First-principles data

1. chalcopyrite zinc germanium phosphide: BLYP computed E_gap 0.58 eV; vs observed: band gap = 2.2 eV (chalcopyrite, 0 K, direct)
2. (010) monoclinic MgZn3O4 surface (#8), 4.9 Å slab: r²SCAN E_vac − E_CBM 3.67 eV
3. monoclinic GeSiN2O (#8), neutral missing germanium atom (V_Ge), (001) biaxial strain ε = -1.5% (indexed on the ordered crystal's axes), 35 atoms per cell, elemental reference states: GGA-PBE formation enthalpy 9.33 eV
4. tetragonal PdPb2 (#140): GGA-PBE computed E_gap 0.00 eV; vs observed: band gap = 0 eV (C16, a metal, no gap)
5. cubic Mn12Si3Ge (#221): PW91 (remark: doubtful) average DOS within approximately ±0.4 eV of the Fermi level 0.794 states/eV per atom, spin polarization around the Fermi energy 74.35 %, highest spin magnetic moment among all atomic sites 2.328 Bohr magnetons
6. trigonal Mo2SSe3 (#156), antimony on the molybdenum site (Sb_Mo) (next to 6 Se), 1/8 substitution: SevenNet-l3i5+D3(BJ) (machine-learned potential) energy of substitution 3.44 eV
7. tetragonal titanium nitride (#139), sulfur on the nitrogen site (S_N), 1-in-16 doping, with -0.75% equibiaxial strain parallel to (001): PET-OMAD-S (machine-learned potential) energy of substitution 3.22 eV
8. (100) tetragonal CaCu2Si2 surface (#139), 4.1 Å slab: GGA-PBE computed E_gap 0.00 eV
9. (100) tetragonal Sr2ZrTiO6 surface (#87), 5.6 Å slab: LDA+U computed direct gap Eg,dir 3.974 eV
10. trigonal MoSeTe (#164), isolated sheet, 2L: DFT-LDA E_vac − E_CBM 3.83 eV
11. tetragonal TaMoGe2Si2 (#109): r²SCAN+SOC mean atomic volume 14.7 Å^3/atom
12. (001) monoclinic CoPdSi2 surface (#4), 9.2 Å slab: revPBE computed E_gap 0.00 eV
13. Hf2TiN3 (Immm): GGA-PBEsol crystallographic density Dx 11.51 g/cm³, average distance from each atom to its closest neighbor 2.193 Å, unit-cell edge length a 3.125 Å, b-axis lattice constant 4.413 Å, unit-cell edge length c 9.353 Å, avg. distance from Hf to its 6 NNs 2.211 Å
14. Sr2Pb3 (P4/mbm): GGA-PBE average DOS within approximately ±0.2 eV of the Fermi level 0.582 states/eV per atom
15. orthorhombic InAlN2 (#33): PET-MAD-S 1.6 (machine-learned potential) ΔEf -0.87 eV per atom
16. monoclinic Mg2Cd2HgTe5 (#5): WC (remark: doubtful: it includes the strain energy of another functional's geometry) ΔEf -0.49 eV per atom
17. orthorhombic PtPdGeSi (#26): GGA-PBEsol incompressibility 167 GPa
18. monoclinic Sc3AlN4 (#12): GGA-PBE unit-cell edge length a 10.33 Å, b-axis lattice constant 3.120 Å, unit-cell edge length c 5.427 Å
19. monoclinic Bi4SeS4Te (#8): PBE+D3 electron band mass 0.19 m_0
20. 1T-HfSe2 (P-3m1), sheet, 1 layer: LAK E_vac − E_VBM 5.87 eV
21. (11-20) WC-type tantalum nitride surface, 8.9 Å slab: MACE-MPA-0 (machine-learned potential) surface energy per unit area 2.68 J/m²
22. (010) orthorhombic BaPd2SbBi surface (#25), 17.1 Å slab: GGA-PBE average distance from each atom to its closest neighbor 2.867 Å, film thickness (nucleus to nucleus) 15.21 Å, minimum distance between any two atoms 2.643 Å
23. (001) rock-salt niobium carbide surface, 13.4 Å slab: GGA-PBE surface energy per unit area 1.36 J/m²; vs observed: NbC (Fm-3m): mean surface energy = 2.35 J/m²
24. bcc Fe (Im-3m), Pt substituting for Fe, 1 in 32: GGA-PBE unit-cell edge length a 2.854 Å, avg. dopant–NN distance (8 neighbors) 2.533 Å, atomic volume change ΔΩ/Ω0 2.608 %